First-principles data

[rVV10] GeS2O8 [C2/m], Cl substituting for O (site 3 of 3), 1 in 24: net spin magnetic moment per cell = 1 Bohr magnetons, largest local magnetic moment (spin contribution) = 0.222 Bohr magnetons
[HSEsol] CoNi2Se4 [C2/m, #12], (001) surface plane, 5.3 Å thick film: DOS within ~0.2 eV of E_F = 0.429 states/eV per atom
[HSE06+D3(BJ)] PbBrI [R-3m, #166], neutral Pb_i, 24-atom supercell: calculated largest E_g near the Fermi energy = 1.470 eV, calculated occupied-unoccupied gap = 1.132 eV
[LDA] Ni2AgAl3 [P3m1], (11-20) surface, 8.3 Å film: vacuum work function = 4.4 eV
[HISS] Cd3Se2Te [Cc, #9], (010) surface plane, 11.4 Å thick film: calculated direct band gap = 2.251 eV
[GGA-PBEsol] Ba3FeN3 [P63/m, #176], B_N, 1-in-12 replacement: energy of substitution = 2.6 eV
[HSE06+D3] HfZrS4 [C2/m, #12], atomically thin sheet, 2 monolayers: valence band maximum below the vacuum level = 7.0 eV
[r²SCAN] TaSi2C3 [Cm, #8], neutral C_Si (site 4 of 4), 36-atom supercell, referenced to the pure elements: ΔE_f = 3.5 eV
[HSE] Zn2Sn2As3Sb [C2, #5], Cd_Zn, 1-in-8 replacement (remark: doubtful: it includes the strain energy of another functional's geometry): energy of substitution = 0.3 eV
[GAM] YLu2TaO7 [Cmcm, #63], Cd_Lu, 1-in-8 replacement: net spin magnetic moment per cell = 0.998 Bohr magnetons, largest local magnetic moment (spin contribution) = 0.426 Bohr magnetons
[HISS] Rb2Cu2HfTe4 [C2/m], As substituting for Te (3-fold site), 12.5% As (remark: doubtful): DOS within ~0.4 eV of E_F = 0.179 states/eV per atom
[r²SCAN] Sn2HgS3 [I4/mmm, #139], (100) surface plane, 5.9 Å thick film: DOS within ~0.2 eV of E_F = 0.353 states/eV per atom
[HSE] Mg2AgInSe4 [Cm, #8], (010) surface plane, 6.4 Å thick film: valence band maximum below the vacuum level = 5.8 eV
[optB88-vdW] In4Al2NP5 [Pm, #6], Ge_Al (site 2 of 2), 1-in-4 replacement: calculated occupied-unoccupied gap = 0.000 eV
[LDA] BaNiGe [P4/nmm, #129] (remark: doubtful: it includes the strain energy of another functional's geometry): formation energy from the elements = -0.5 eV per atom
[r²SCAN] Ti3Nb2Al2C3 [R3m]: formation energy from the elements = -0.8 eV per atom
[SevenNet-l3i5 (machine-learned potential)] RbNa2Cu3P2 [R-3m, #166], neutral Vac_Na, 32-atom supercell, referenced to the pure elements: ΔE_f = 0.9 eV
[r2SCAN+rVV10] MgNi2In [P63/mmc, #194], (10-10) surface plane, 3.7 Å thick film: vacuum work function = 4.6 eV
[r2SCAN+rVV10] Hf2NiZnN [P4/nmm, #129], (100) surface plane, 13.6 Å thick film: vacuum work function = 3.9 eV
[HISS] SrMg2PtIn [I4mm, #107], Ag_In, 1-in-5 replacement: DOS within ~0.4 eV of E_F = 0.419 states/eV per atom
[MS-B86bl] RhCoCuAl3 [Amm2, #38], (010) surface plane, 6.2 Å thick film: vacuum work function = 4.7 eV
[vdW-DF3-opt1] BaSrW2O8 [I-4m2], (100) surface, 7.8 Å film: electron affinity χ = 2.7 eV
[PET-OMat-S (machine-learned potential)] CaLa2Ni4Ga2 [C2/m], (010) surface, 8.3 Å film: surface formation energy = 1.0 J m-2
[LDA] ScCuOS [R-3m, #166], (11-20) surface plane, 3.6 Å thick film (remark: doubtful: it includes the strain energy of another functional's geometry): surface formation energy = 1.0 J m-2